Compound; Symmetry; System; Functional; Remark; Result
AgRbO₂; Pmmm, #47; -; r2SCAN; -; "a-axis length 3.046 Å; cell parameter along the b axis 3.776 Å; c-axis lattice parameter 6.012 Å"
PtNi8; I4/mmm; (100) surface, 7.5 Å film; HSE06; doubtful: the cells may be in different spin or electronic states, so their differences needn't come from the stated change; "DOS within ~0.2 eV of EF 0.259 states/eV per atom; near-EF spin polarization 4.52 %; maximum local spin moment 1.190 μB"
Mg2Pb5S5Se2; Cm; -; HSE06; -; "calculated maximum gap around the Fermi energy 0.620 eV; calculated occupied-unoccupied gap 0.620 eV"
A15 PtMo₃; -; Li replacing Pt, 1 out of 8; PET-OMat-S (machine-learned potential); -; energy of substitution 1.74 eV